Compound	Space group	System	Functional	Remark	Result
MoSSe	Cm, no. 8	neutral molybdenum vacancy (site 2 of 3), 27-site supercell	LDA	doubtful: the moment doesn't fit the electron count, so bands are partly filled on this k-mesh	cell spin magnetic moment 0.929 μ_B; highest spin magnetic moment among all atomic sites 0.083 μ_B
Al4SbAs3	P-43m	Se substituting for Sb, 1 in 4	optB86b-vdW	doubtful	cell spin magnetic moment 0.007 μ_B; highest spin magnetic moment among all atomic sites 0.000 μ_B
Zn3CdSn2O8	Pm	neutral Zn vacancy (site 1 of 3), 28-atom cell	PBEsol	-	cell spin magnetic moment 0.000 μ_B; highest spin magnetic moment among all atomic sites 0.090 μ_B
Cu2AlGaS4	P-3m1	neutral F interstitial, 32-atom cell	AM05	-	cell spin magnetic moment 0.965 μ_B; highest spin magnetic moment among all atomic sites 0.169 μ_B
β-silicon nitride	P6$_3$/m, no. 176	neutral silicon vacancy, 28-site supercell	PBE+D3	-	cell spin magnetic moment 3.976 μ_B; highest spin magnetic moment among all atomic sites 0.999 μ_B
Ga$_2$In$_2$SSe$_3$	P3m1, no. 156	substitutional lead on the gallium site (next to 1 In and 3 Se), at a (0001) biaxial strain of +1% (ordered structure's axes), site fraction 1/8	PBE+D3(BJ)	doubtful: the moment doesn't fit the electron count, so bands are partly filled on this k-mesh	cell spin magnetic moment 0.556 μ_B; highest spin magnetic moment among all atomic sites 0.053 μ_B
TiZr$_2$GeO$_8$	Cm, no. 8	substitutional nitrogen on the oxygen site (site 6 of 8), x_N = 6.25%	PBEsol	-	cell spin magnetic moment 1 μ_B; highest spin magnetic moment among all atomic sites 0.481 μ_B
CaTe$_2$	Pa$\bar{3}$, no. 205	substitutional arsenic on the tellurium site, 1/16 substitution	mBJ	-	cell spin magnetic moment 1 μ_B; highest spin magnetic moment among all atomic sites 0.325 μ_B
K4CdP2	R-3m	neutral K vacancy (9-fold site), 28-atom cell	r2SCAN	-	cell spin magnetic moment 1 μ_B; highest spin magnetic moment among all atomic sites 0.087 μ_B
AlGaSc$_2$N$_4$	I$\bar{4}$, no. 82	substitutional lead on the scandium site (site 2 of 2), x_Pb = 25%	PBEsol	doubtful	cell spin magnetic moment 0.175 μ_B; highest spin magnetic moment among all atomic sites 0.027 μ_B
B20 cobalt monosilicide	P2$_1$3, no. 198	substitutional zinc on the silicon site, 1/16 substitution	vdW-DF-C09	doubtful	cell spin magnetic moment 0.467 μ_B; highest spin magnetic moment among all atomic sites 0.043 μ_B
PdNa$_2$C$_2$	P$\bar{3}$m1, no. 164	neutral antisite palladium on the sodium sublattice, biaxially strained by -2% in the (0001) plane (ordered-cell indices), supercell of 30 atoms	optB86b-vdW	doubtful	cell spin magnetic moment 0.985 μ_B